Crystal & Case & Method & Remark & Electron affinity [eV] \\
\hline
Bi2AsSb3Se4Te5 & sheet, +1.2% uniaxial strain along a shortest lattice vector & LDA & doubtful & 4.74 \\